Task: estimate the r2SCAN result for Ag3P11 (Cm).
Answer: energy spacing of the two uppermost valence bands 0.50 eV

Task: estimate the r2SCAN result for TaLiN₂ (C2/c).
Answer: energy spacing of the two uppermost valence bands 0.01 eV

Q: What does r2SCAN+rVV10 give for NaK₂P (P6₃/mmc)?
A: The energy spacing of the two uppermost valence bands is 0.00 eV.

Q: What does r2SCAN+rVV10 give for C₃H₃O₂N₄I (P-1)?
A: The energy spacing of the two uppermost valence bands is 0.36 eV.

Task: estimate the r2SCAN+rVV10 result for C₁₁H₂₀N₂O₂ (Pc).
Answer: energy spacing of the two uppermost valence bands 0.02 eV

Task: estimate the r2SCAN+rVV10 result for Ba₄AsI₅ (C2/m).
Answer: energy spacing of the two uppermost valence bands 0.03 eV

Task: estimate the r2SCAN+rVV10 result for AlAg₄Y₃S₈ (C2/m).
Answer: energy spacing of the two uppermost valence bands 0.04 eV

Task: estimate the r2SCAN+rVV10 result for HgBaGeSe₄ (Ama2).
Answer: energy spacing of the two uppermost valence bands 0.02 eV

Q: What does r2SCAN give for SrGa2B2O7 (Cmcm)?
A: The energy spacing of the two uppermost valence bands is 0.00 eV.

Task: estimate the r2SCAN result for Mo₂RhTlO₈ (P-3m1).
Answer: energy spacing of the two uppermost valence bands 0.09 eV

Task: estimate the r2SCAN result for Nb₂NdCs₃O₈ (P-3m1).
Answer: energy spacing of the two uppermost valence bands 0.00 eV

Task: estimate the r2SCAN+rVV10 result for Cs2GeOSeS (C2/m).
Answer: energy spacing of the two uppermost valence bands 0.06 eV